MgZnO2 (space group R-3m, #166) by PBEsol+D3(BJ) -> enthalpy of formation -2.27 eV/atom
Mg3Zn3S2Se2Te2 (space group P1, #1) by PBEsol -> enthalpy of formation -0.85 eV/atom
Cu4Bi (space group I4/m) by SOGGA -> enthalpy of formation 0.19 eV/atom
CaZnGa3 (space group I-4m2, #119) by HSE06 (remark: doubtful: it includes the strain energy of another functional's geometry) -> enthalpy of formation -0.39 eV/atom
Cu2ZnAsS4 (space group I-42m, #121) by PET-OMAD-S (machine-learned potential) -> enthalpy of formation -0.31 eV/atom
Zr2Zn2AlIn3 (space group Fmmm) by PET-OMat-S (machine-learned potential) -> enthalpy of formation -0.30 eV/atom
Sb2S2Se (space group R-3m) by r²SCAN+D3(BJ) -> enthalpy of formation -0.28 eV/atom
Ru2Si3 (space group P-3m1, #164) by HSE06 -> enthalpy of formation -0.49 eV/atom
BaCa8As2P4 (space group P1) by PBEsol -> enthalpy of formation -1.13 eV/atom
Sc2CdIn (space group Fm-3m, #225) by HSE06 -> enthalpy of formation -0.44 eV/atom
Au2Ga2Se3Te (space group C2, #5) by HSE06 -> enthalpy of formation -0.40 eV/atom
TiMoGe4 (space group F222) by HSE06 -> enthalpy of formation -0.26 eV/atom